Calculated properties

Y at Hf's lattice site in an m-HfO$_{2}$(010) stack between Mo(110) electrodes, at interface 1, 2.6 Å away from the last atomic plane of the electrode, bonded to 1×Mo and 5×O, 9.4×10¹³ cm⁻²; HSE06 (remark: one site in one model); number of Bader electrons that the electrode gains from the defect: -0.24; Bader charge of the Y atom: 2.10 e
interstitial hydrogen in an m-HfO$_{2}$(010) stack contacted on both sides by TiN(001) electrodes, with an O excess of 3.7 nm⁻², in m-HfO$_{2}$, 4.5 Å from the electrode surface plane at interface 1, areal density 9.4×10¹³ cm⁻²; r2SCAN (remark: one site in one model); number of Bader electrons that the electrode gains from the defect: 0.54; Bader charge of the H atom: 0.62 e; length of the H atom's shortest bond, to O: 0.980 Å